| crystal | case | theory | remark | result |
|---|---|---|---|---|
| α-cristobalite SiO2(101) surface with 4.9 single silanol groups per nm² | C atom (in a molecule with no bond to the surface; bonded to 2 H, N and C; one of 2 alike) of intact adsorbed SiH3(NEt2), surface coverage 0.61 nm⁻² | r2SCAN ΔSCF on r2SCAN+rVV10 geometries | not checked against measurements | core-level C 1s binding-energy shift (relative to C bonded to 2 H, N and C in gaseous SiH3(NEt2)) -0.24 eV; initial-state part of the C 1s shift (relative to C bonded to 2 H, N and C in gaseous SiH3(NEt2)) 0.54 eV; final-state (screening) part of the C 1s shift (relative to C bonded to 2 H, N and C in gaseous SiH3(NEt2)) -0.78 eV |
| monoclinic HfO2(-111) fluorinated to 18.3 F atoms/nm² | C atom (bonded to 3 H and In; one of 2 alike) of intact adsorbed InMe3, surface coverage 0.76 nm⁻² | HSE06 ΔSCF on r2SCAN+rVV10 geometries | not checked against measurements; the surface is metastable, as it has a lower form; partly dissociated, with a bond stretched by over 18%; at best metastable, as a reacted form is lower; a bond of the surface opens | ΔBE(C 1s) vs. C bonded to 3 H and In in InMe3(g) 1.17 eV |